Calculated properties

1. Ba2Ag5AsSe5S (Cm): r2SCAN meta-GGA average distance from the As site to its 6 nearest neighbors 2.832 angstrom
2. Ca3AsF3 (P2_1/m, no. 11): r2SCAN meta-GGA average distance from the As site to its 6 nearest neighbors 2.929 angstrom